Simulation summary

PBEsol run on wz-GaN:Li,Ta with 12.5% Li and 12.5% Ta as percentages of all cation sites, stress-free, one quasi-random Ga36Li6Ta6N48 cell (remark: not checked against measurements; the gap is narrow, which makes responses unsure) finished: open-circuit LA velocity along c, vL^D = 5.70 km/s
harmonic transition-state theory on RPBE//rev-vdW-DF2 run on loss of iodine from SiI2OCH(CH2N(CH3)2)(CH3)* to form SiIOCH(CH2N(CH3)2)(CH3)* and I* on the Si-terminated (111) facet of NiSi2 finished: base-10 logarithm of the forward reaction rate constant in s⁻¹ at 200 °C = 6.5, base-10 logarithm of the forward reaction rate constant in s⁻¹ at 300 °C = 7.6, base-10 logarithm of the forward reaction rate constant in s⁻¹ at 400 °C = 8.4, log10 of the reverse reaction rate per site in s⁻¹ at unit coverages and 300 °C = 6.6
CCSD(T)//PBE0-D3(BJ) run on gas-phase reaction BiH2Et → BiH3 + C2H4 (remark: not checked against measurements) finished: reaction enthalpy ΔHr at T = 298 K = 98.8 kJ/mol
PBEsol run on Cu(111)-supported Ta6 cluster, lowest form found, unreacted with the surface (remark: the same calculation in r2SCAN+rVV10 missed its lab check; a larger cell may hold a lower, longer shape; rests on an intact structure that is metastable against reacting with the surface) finished: reaction energy for dissociation into adsorbed fragments of 3 and 3 atoms = 3.17 eV